Simulation summary

In experiments on ThC (Fm-3m), the bulk modulus is 109 GPa. According to DFT-r2SCAN, ThC (C2/m) has a bulk modulus B of 101 GPa.